DFT results

At the PBEsol level, Ta₂Sn [I4/mmm, #139] shows a density of states within about 0.2 eV of the Fermi level of 0.450 states/eV per atom and a mean Fermi velocity of 5.039 10⁵ m/s.